| compound | system | theory | result |
|---|---|---|---|
| TS1 structure for attack of HF on Si(OH)3-Ge(GeH3)3 (a molecular model of SiGe) leading to Si–Ge cleavage in water | 3 further explicit waters, etchant at 1 mol/L, associative path; at this point: Si-F forms and 2 H transfers | ωB97M-V/SMD//B3LYP-D4 | Wiberg bond index (WBI) for the Si-Ge bond to the departing group 0.82; IAO-derived charge of the silicon center 1.61 e; partial charge on the leaving germanium from intrinsic atomic orbital analysis -0.22 e; Wiberg index for the partially formed Si-F bond 0.35 |
| the first intermediate in the aqueous cleavage of the Si-Ge bond of SiH(OH)2-GeH3 (a cluster model of SiGe) by HF with H3O⁺ | 3 further explicit waters, etchant at 1 mol/L, its parts already together, associative path; at this point: adduct | ωB97M-V/SMD//B3LYP-D4 | Wiberg bond index (WBI) for the Si-Ge bond to the departing group 0.77; IAO-derived charge of the silicon center 1.41 e; partial charge on the leaving germanium from intrinsic atomic orbital analysis 0.01 e; new-bond Si–F Wiberg index 0.46 |
| first TS of Si-Ge cleavage (SiGe cluster model Si(GeH3)(OH)F-GeH3, etching species F⁻, aqueous) | 3 further explicit waters, etchant at 1 mol/L, associative path; at this point: Si-F forms | ωB97M-V/SMD//B3LYP-D4 | Wiberg bond index (WBI) for the Si-Ge bond to the departing group 0.91; IAO-derived charge of the silicon center 1.21 e; partial charge on the leaving germanium from intrinsic atomic orbital analysis 0.17 e; Wiberg index for the partially formed Si-F bond 0.17 |
| TS1 structure on the aqueous-phase pathway for Si–Ge scission of Si(GeH3)(OH)2-GeH3 (a molecular model of SiGe) by the HF2⁻ anion | 4 further explicit waters, etchant at 1 mol/L, associative path; at this point: Si-F forms | ωB97M-V/SMD//B3LYP-D4 | Wiberg bond index (WBI) for the Si-Ge bond to the departing group 0.88; IAO-derived charge of the silicon center 1.21 e; partial charge on the leaving germanium from intrinsic atomic orbital analysis 0.14 e; Wiberg index for the partially formed Si-F bond 0.23 |